Calculated properties

Formula	Symmetry	Functional	CBM effective mass [mₑ]
Rb2TlInCl4	P2/m	r²SCAN+rVV10	0.51
trigonal V3OI7	P3m1	r²SCAN+U+rVV10	4.40
triclinic C9H18N2O3S	P-1	r²SCAN+rVV10	3.30
monoclinic Tl3As2Br9	Cm	r²SCAN+rVV10	0.36